DFT results

Within PET-MAD-S 1.6+D3(BJ) (machine-learned potential), PoBiBr [P3m1, No. 156] is found to have a Voigt–Reuss–Hill shear modulus of 12.03 GPa, an aggregate Young's modulus Y (VRH) of 30.95 GPa, a stiffness matrix element C11 of 47.85 GPa, a stiffness matrix element C12 of 15.37 GPa, a stiffness matrix element C13 of 16.73 GPa and a stiffness matrix element C33 of 29.06 GPa.
Ti5ZrC6(010) surface [C2/m, No. 12] (slab thickness = 9.3 Å) was studied in DFT-PBEsol, where its surface formation energy equals 3.9 J/m2.